Computed values

[r²SCAN+SOC] Ag3Te (P63/mmc): cell volume per atom = 20.8 Å³ per atom
[DFT-PBEsol] monoclinic Ag3K2O6Rb (P2/m, no. 10): longitudinal wave speed c_L in a polycrystal = 3.971 km s⁻¹, S-wave velocity of the polycrystalline material = 2.084 km s⁻¹, Debye temperature from elastic constants = 274.8 K
[r²SCAN+SOC] hexagonal Cr3Hf2Si (P63/mmc, no. 194), yttrium at the hafnium position (Y(Hf)), 25% Y: mean density of states in a window of roughly ±0.4 eV centred on E_F = 0.959 states/eV per atom
[DFT-r2SCAN] rhombohedral MoO2Sc (R-3m, no. 166), (11-20) slab, 10.6 Å film: workfunction = 2.15 eV
[BLYP] Ta2NbW2Mo (I4mm) (remark: doubtful: it includes the strain energy of another functional's geometry): enthalpy of formation = -0.08 eV per atom
[DFT-PBEsol] tetragonal CrHf2In (P4/mmm, no. 123), (110) slab, 4.6 Å film (remark: doubtful: the cells may be in different spin or electronic states, so their differences needn't come from the stated change): workfunction = 4.20 eV
[DFT-PBEsol] Sr3Al2P4 (C2/c), Se substituting for P (site 1 of 2), 1 in 16: calculated widest band gap in the vicinity of the Fermi level = 1.266 eV, calculated occupied-unoccupied gap = 0.000 eV
[rMS-RPBEl] tetragonal Ca5Mg (P4/mmm, no. 123), (110) slab, 5.6 Å film (remark: doubtful): mean density of states in a window of roughly ±0.2 eV centred on E_F = 0.945 states/eV per atom
[DFT-HSE06] CrB-type scandium monosilicide (Cmcm, no. 63), lead at the scandium position (Pb(Sc)), 1 in 14: mean density of states in a window of roughly ±0.4 eV centred on E_F = 0.394 states/eV per atom
[HISS+SOC] Cd2HgO3 (R-3m), (11-20) surface, 6.8 Å film: ionisation energy = 6.27 eV
[DFT-PBEsol] monoclinic Ge2KRb3Zn2 (Pm, no. 6): calculated widest band gap in the vicinity of the Fermi level = 0.410 eV, calculated occupied-unoccupied gap = 0.410 eV
[DFT-r2SCAN] trigonal HfN6Ta5 (P-3m1, no. 164), zirconium at the hafnium position (Zr(Hf)), 1 in 4: mean density of states in a window of roughly ±0.4 eV centred on E_F = 0.291 states/eV per atom
[DFT (LDA)] tetragonal ordered PbSe0.5Te0.5 (I41/amd, no. 141), (100) slab, 15.7 Å film (remark: doubtful: it includes the strain energy of another functional's geometry): E_surf = 0.29 J m⁻²
[PET-OMAD-S (machine-learned potential)] Ta2Ru3IrAl2 (P4mm), (110) surface, 10.8 Å film: E_surf = 2.26 J m⁻²
[PET-MAD-S 1.6 (machine-learned potential)] orthorhombic GeIr2Si5Sr2 (Amm2, no. 38): cell volume per atom = 18.6 Å³ per atom
[DFT-r2SCAN] rhombohedral Ru3Ta (R-3m, no. 166), (0001) slab, 21.9 Å film: E_surf = 2.39 J m⁻²
[HSE12] trigonal AlIn3N3P (P3m1, no. 156), (11-20) slab, 7.1 Å film (remark: doubtful: this k-mesh is coarse for a metal): conduction band minimum below the vacuum level = 4.02 eV
[DFT-r2SCAN] monoclinic Bi2Ca3Pd4 (C2/m, no. 12): lattice parameter a = 10.24 Å, unit-cell edge length b = 4.637 Å, c-axis length = 9.003 Å, volumetric mass density = 7.517 g cm⁻³, average nearest-neighbor distance = 2.796 Å, β angle of the conventional unit cell = 95.06 deg
[DFT-HSE06] trigonal As2YbZn2 (P-3m1, no. 164), (11-20) slab, 8.3 Å film: calculated minimum direct energy gap = 1.212 eV
[DFT-PBEsol] monoclinic Mg2O4SnZn (Pm, no. 6), lithium at the magnesium position (Li(Mg)) (site 2 of 2), 6.25% Li: calculated widest band gap in the vicinity of the Fermi level = 1.241 eV, calculated occupied-unoccupied gap = 0.000 eV
[SOGGA] cubic Au4BiIn7 (P-43m, no. 215), neutral indium vacancy (V(In)) (site 2 of 3), 24-atom cell: mean density of states in a window of roughly ±0.4 eV centred on E_F = 0.348 states/eV per atom
[r²SCAN+D3(BJ)] MgPd5Ga (P4/mmm), neutral Pd-on-Mg antisite, 28-atom cell, from the pure elements: defect formation enthalpy ΔH_f = 1.65 eV
[DFT (LDA)] tetragonal AgBiPd6 (P4/mmm, no. 123): cell volume per atom = 15.5 Å³ per atom
[TM] cubic Cu4RhSc (F-43m, no. 216), lutetium at the scandium position (Lu(Sc)), 1 in 4: mean density of states in a window of roughly ±0.4 eV centred on E_F = 0.611 states/eV per atom
[MACE-MPA-0 (machine-learned potential)] BaCaCu2Si2 (P-3m1), Al substituting for Si, 1 in 8: substitution energy E_sub = 0.50 eV
[DFT-r2SCAN] cubic CrGa6La2 (Fm-3m, no. 225), neutral gallium-on-chromium antisite defect (Ga(Cr)), 36-atom cell (remark: not the ground state; doubtful): net spin magnetic moment per cell = 6.486 μ_B
[SCAN+rVV10] trigonal CsSb2TlZn2 (P-3m1, no. 164), neutral zinc vacancy (V(Zn)), 24-atom cell, from the pure elements (remark: doubtful: it includes the strain energy of another functional's geometry): defect formation enthalpy ΔH_f = 1.34 eV
[DFT-r2SCAN] PtAu2 (I4/mmm), neutral Au interstitial, 27-atom cell, Pt-rich (remark: doubtful): defect formation enthalpy ΔH_f = 5.83 eV
[DD-RSH-CAM] tetragonal BaLi2Nb2O7 (I4/mmm, no. 139), neutral native niobium interstitial (Nb(i)), 24-atom cell: calculated occupied-unoccupied gap = 0.000 eV
[TM] orthorhombic Cr3Mo5N8 (Pmm2, no. 25): mean density of states in a window of roughly ±0.4 eV centred on E_F = 0.562 states/eV per atom
[DFT-PBEsol] beta-tin nitride: cell volume per atom = 16.6 Å³ per atom
[SevenNet-l3i5 (machine-learned potential)] tetragonal Hf4N5Nb (I4/m, no. 87) (remark: without LO-TO splitting): ω_max(Γ) = 499 1/cm